Compound, Symmetry, Method, Volume [Å³ per atom]
WPt5Zn4, "P4/mmm, tetragonal", r2SCAN, 14
Ag4Ga3, Cm, PET-MAD-S 1.6 (machine-learned potential), 17
Hf5Pd3, P4/mmm, r2SCAN, 19
CuBiSF2, "Cmcm, orthorhombic", PBEsol, 17